Within LDA, ZrCdGa2 (P4/mmm) is found to have a formation enthalpy of -0.5 eV per atom. HfZrMn2Fe2P4 (C222) was studied in HSE06, where its bulk modulus B0 equals 236 GPa.